DFT results

| compound | space group | functional | calculated band gap [eV] |
|---|---|---|---|
| Ge$_2$Rh$_2$Sr | I4/mmm | DFT-r2SCAN | 0.00 |
| NiIn14Ge6S28 | P-1 | r2SCANh | 1.62 |
| LiInHfZrS6 | C2/c | DFT-HSE06 | 2.06 |
| Nb3TeBrCl6 | P3m1 | r2SCAN+rVV10 | 0.89 |